{"formula": "ordered HfS0.75Se0.75Te0.5", "sg": "P1, triclinic", "case": "neutral Se on the S site (site 1 of 3), 24 atoms per supercell, pure elements as reference", "xc": "r²SCAN+D3(BJ)", "defect formation enthalpy ΔHf [eV]": 0.4}
{"formula": "hexagonal Gd2O3(0001) slab", "case": "17.5 Å thick film", "xc": "GGA-PBEsol", "surface formation energy [J/m²]": 0.9}
{"formula": "Sr2Pt4Zn3Ga", "sg": "P-4m2, tetragonal", "case": "neutral Ga on the Zn site (4-fold site), 30 atoms per supercell, pure elements as reference", "xc": "r²SCAN+SOC", "remark": "doubtful: it includes the strain energy of another functional's geometry", "defect formation enthalpy ΔHf [eV]": -0.4}
{"formula": "La8AgSn2", "sg": "C2/m, monoclinic", "xc": "r²SCAN+rVV10", "mean atomic volume [A^3/atom]": 33}
{"formula": "B2 FeSi", "case": "Zn substitutional on Si, substitution level 1/16", "xc": "r²SCAN", "substitution energy [eV]": 0.6}
{"formula": "Bi4Sb2SeTe8", "sg": "P3m1, trigonal", "case": "neutral Te vacancy defect (site 2 of 8), periodic cell with 45 atoms", "xc": "r²SCAN+D3(BJ)", "mean outward displacement of first-shell atoms from the defect site [Å]": -0.137, "largest displacement magnitude among host-lattice atoms [Å]": 0.452}
{"formula": "MgHf2In3", "sg": "P4/mmm", "case": "(110) surface, 8.8 Å film", "xc": "r²SCAN", "computed VBM–CBM gap [eV]": 0.0}
{"formula": "LaTlSeTe(11-20) slab", "sg": "R3m, rhombohedral", "case": "11.2 Å thick film", "xc": "HSE12s+SOC", "remark": "doubtful: it includes the strain energy of another functional's geometry", "surface formation energy [J/m²]": 0.5}
{"formula": "K2Li2HfSe4", "sg": "C2/m", "case": "(010) surface, 6.0 Å film", "xc": "HSE", "conduction band minimum below the vacuum level [eV]": 2.2}
{"formula": "Zr6Co4AgAu", "sg": "I4/mmm, tetragonal", "xc": "DFT-LDA", "formation energy from the elements [eV/atom]": -0.3}
{"formula": "Y2IrNi(100) slab", "sg": "P21/m, monoclinic", "case": "5.2 Å thick film", "xc": "HSE12+SOC", "computed VBM–CBM gap [eV]": 0.0}
{"formula": "Sc6IrAg5(010) slab", "sg": "Cmmm, orthorhombic", "case": "21.4 Å thick film", "xc": "r²SCAN", "average DOS within approximately ±0.2 eV of the Fermi level [states/eV per atom]": 0.740}
{"formula": "NiS2", "case": "Pt substituting for Ni in a sheet, 1 in 8", "xc": "HSE", "remark": "doubtful: it includes the strain energy of another functional's geometry", "substitution energy [eV]": 0.0}
{"formula": "NbAuAl", "sg": "P-6m2, hexagonal", "xc": "r²SCAN", "mean atomic volume [A^3/atom]": 17}
{"formula": "Pd5Se(100) slab", "sg": "C2/m, monoclinic", "case": "3.8 Å thick film", "xc": "r²SCAN", "average DOS within approximately ±0.2 eV of the Fermi level [states/eV per atom]": 1.301}
{"formula": "NiPt2AgCu4", "sg": "Pmm2, orthorhombic", "xc": "SevenNet-l3i5 (machine-learned potential)", "formation energy from the elements [eV/atom]": 0.0}